formula	symmetry	system	functional	remark	lowest optical phonon at the zone centre (negative if imaginary) [cm⁻¹]
WCrB8	C2/m, No. 12	-	PET-OMat-S (machine-learned potential)	-	202.1
Sr2NCl	R-3m	-4.5% biaxial strain in the (0001) plane	DFT-PBEsol	-	114.4
LiPdGa2	Fm-3m, No. 225	+2.4% biaxial strain in (001), no Poisson relaxation	AM05	-	138.9
cadmium gallate	I-4, No. 82	-	DFT-r2SCAN	-	105.6
HfCrFe2	P4/mmm, No. 123	-3.6% strain along the [001] axis, no transverse cell relaxation	DFT-PBEsol	-	114.6
SnZr2CGe2	P3m1, No. 156	-	DFT (LDA)	-	-86.90
Pb2SiC	P-6m2	-	rev-vdW-DF2	doubtful: it relaxed to a cell whose proportions differ from the given one's by over 8%	-201.8
Fe5NiO8	F-43m, No. 216	-	SevenNet-l3i5 (machine-learned potential)	-	84.70
tin monoxide	Pmn21, No. 31	+2.4% biaxial strain in (010), no Poisson relaxation	rVV10	-	94.29
Zr2NTe	P4/mmm, No. 123	-	SevenNet-0 (machine-learned potential)	-	-294.5
lonsdaleite germanium	-	+1.5% biaxial strain in (0001), no Poisson relaxation	GFN1-xTB (tight binding)	-	50.96
CaZnO2	R-3m, No. 166	-	MACE-MPA-0 (machine-learned potential)	-	83.08